Computed values

Within DFT (r2SCAN), V6SbP (space group F4132) is found to have a shear elastic modulus of 112 GPa and a Young's modulus of elasticity of 283 GPa.
Within DFT (r2SCAN), HfZr₃W₃ (space group P6mm, hexagonal) is found to have a shear elastic modulus of 50 GPa and a Young's modulus of elasticity of 137 GPa.
Within DFT (r2SCAN), Y₅Fe₄CoB₅ (space group P4/n, tetragonal) is found to have a shear elastic modulus of 53 GPa and a Young's modulus of elasticity of 133 GPa.
TaVC2 (space group R-3m) was studied in DFT (r2SCAN), where its shear elastic modulus equals 223 GPa and its Young's modulus of elasticity equals 533 GPa.
Within DFT (r2SCAN), Co₃Pt₂O₇ (space group P3, trigonal) is found to have a shear elastic modulus of 107 GPa and a Young's modulus of elasticity of 278 GPa.
Within r2SCAN+U+rVV10, K4W2OCl10 (space group I4/mmm) is found to have a shear elastic modulus of 11 GPa and a Young's modulus of elasticity of 27 GPa.
Within r2SCAN+U, Cu3ZnFe8O16 (space group P-4m2) is found to have a shear elastic modulus of 68 GPa and a Young's modulus of elasticity of 182 GPa.
FeF₃ (space group P6₃/m, hexagonal) was studied in r2SCAN+U, where its shear elastic modulus equals 16 GPa and its Young's modulus of elasticity equals 37 GPa.
BN (space group P6₃/mmc, hexagonal) was studied in DFT (r2SCAN), where its shear elastic modulus equals 92 GPa and its Young's modulus of elasticity equals 224 GPa. As measured, it has a Young's modulus of 85.5 GPa (hexagonal, ceramic, 298 K, hot-pressed, parallel to pressing direction). As measured, BN (cubic, F-43m) has a shear modulus of 409 GPa (isotropic average).
Within r2SCAN+U, LiMn₂O₃ (space group P-1, triclinic) is found to have a shear elastic modulus of 78 GPa and a Young's modulus of elasticity of 197 GPa.
Ti5Cu8Zn3 (space group Pm-3m) was studied in DFT (r2SCAN), where its shear elastic modulus equals 36 GPa and its Young's modulus of elasticity equals 99 GPa.
CsRb₂TlAt₄ (space group R-3m, rhombohedral) was studied in r2SCAN+rVV10, where its shear elastic modulus equals 8 GPa and its Young's modulus of elasticity equals 21 GPa.
Within DFT (r2SCAN), NbV₅Au₂ (space group P-4m2, tetragonal) is found to have a shear elastic modulus of 83 GPa and a Young's modulus of elasticity of 214 GPa.
ThTc₂O₆ (space group Pnma, orthorhombic) was studied in DFT (r2SCAN), where its shear elastic modulus equals 79 GPa and its Young's modulus of elasticity equals 210 GPa.
Within DFT-PBEsol, Co₂PdZn₂ (space group I4/mmm, tetragonal) is found to have a shear elastic modulus of 63 GPa and a Young's modulus of elasticity of 169 GPa.
URuIr2 (space group P4/mmm) was studied in DFT (r2SCAN), where its shear elastic modulus equals 141 GPa and its Young's modulus of elasticity equals 362 GPa.
Within r2SCAN+U+rVV10, MnFeGeO4 (space group Pnma) is found to have a shear elastic modulus of 48 GPa and a Young's modulus of elasticity of 127 GPa.
LiNbCrB₆ (space group P6₃/mmc, hexagonal) was studied in DFT (r2SCAN), where its shear elastic modulus equals 228 GPa and its Young's modulus of elasticity equals 508 GPa.
vacancy-ordered double perovskite Cs₂PtI₆ was studied in r2SCAN+rVV10, where its shear elastic modulus equals 8 GPa and its Young's modulus of elasticity equals 20 GPa.
Within r2SCAN+U, AlV₂O₄ (space group C2/m, monoclinic) is found to have a shear elastic modulus of 91 GPa and a Young's modulus of elasticity of 238 GPa.
ZrPd₂Pt (space group Cmcm, orthorhombic) was studied in DFT (r2SCAN), where its shear elastic modulus equals 78 GPa and its Young's modulus of elasticity equals 207 GPa.
Within r2SCAN+rVV10, rock-salt CaTe (space group Fm-3m) is found to have a shear elastic modulus of 27 GPa and a Young's modulus of elasticity of 68 GPa.
LiVF₃ (space group R3c, rhombohedral) was studied in r2SCAN+U, where its shear elastic modulus equals 32 GPa and its Young's modulus of elasticity equals 84 GPa.
Within DFT (r2SCAN), CeCrCoB₆ (space group Imm2, orthorhombic) is found to have a shear elastic modulus of 192 GPa and a Young's modulus of elasticity of 453 GPa.
Ni₃Pt₄ (space group I4/mmm, tetragonal) was studied in DFT (r2SCAN), where its shear elastic modulus equals 97 GPa and its Young's modulus of elasticity equals 256 GPa.
CuB₂O₄ (space group I-42d, tetragonal) was studied in r2SCAN+U+rVV10, where its shear elastic modulus equals 115 GPa and its Young's modulus of elasticity equals 288 GPa.
Within DFT (r2SCAN), Cu₂₂BeAl₄ (space group F-43m, cubic) is found to have a shear elastic modulus of 54 GPa and a Young's modulus of elasticity of 145 GPa.
WRe₃C₂ (space group P6₃/mmc, hexagonal) was studied in DFT (r2SCAN), where its shear elastic modulus equals 256 GPa and its Young's modulus of elasticity equals 634 GPa.
ZrNiPt (space group Pnma, orthorhombic) was studied in DFT (r2SCAN), where its shear elastic modulus equals 39 GPa and its Young's modulus of elasticity equals 109 GPa.
Sc₄Mo₂C₃O₃ (space group P-3m1, trigonal) was studied in DFT (r2SCAN), where its shear elastic modulus equals 137 GPa and its Young's modulus of elasticity equals 341 GPa.
NaGaSn (space group F-43m, cubic) was studied in r2SCAN+rVV10, where its shear elastic modulus equals 32 GPa and its Young's modulus of elasticity equals 76 GPa.
Pt₃CuSnGe₃ (space group Pm, monoclinic) was studied in r2SCAN+rVV10, where its shear elastic modulus equals 41.7 GPa and its Young's modulus of elasticity equals 114 GPa.